In3Pd2Ca2 (#12), (100) face, 9.5 Å thick film by HSE06 => calculated energy band gap 0.00 eV
HfSc3C2Sb2 (#156), (11-20) face, 6.7 Å thick film by r2SCAN => electron affinity 3.52 eV
FeCo4Pt, (10-10) film, about 10 Å thick by HSE06 => average DOS within approximately ±0.2 eV of the Fermi level 0.307 states/eV per atom, spin polarization near E_F -31.26 %, largest on-site spin moment 3.354 μB
TiVPt6 (P4/mmm) by PBEsol => average DOS within approximately ±0.4 eV of the Fermi level 0.858 states/eV per atom, spin polarization near E_F 54.39 %, largest on-site spin moment 1.415 μB
Sn2Ga3Au8 (#12) by BEEF-vdW (remark: doubtful: it includes the strain energy of another functional's geometry) => formation energy per atom -0.03 eV/atom
Ba3Fe2AlO9 (P-3m1) by PBEsol => average DOS within approximately ±0.4 eV of the Fermi level 0.265 states/eV per atom, spin polarization near E_F 8.93 %, largest on-site spin moment 2.636 μB
CuAlNi6 (#12) by PBEsol (remark: doubtful: it relaxed to a cell whose proportions differ from the given one's by over 8%) => net spin moment 0.24 μB per atom
La2Pt3NiIn2 (P3m1), (11-20) surface, 6.9 Å film by optB88-vdW (remark: doubtful: it includes the strain energy of another functional's geometry) => specific surface energy 1.25 J m⁻²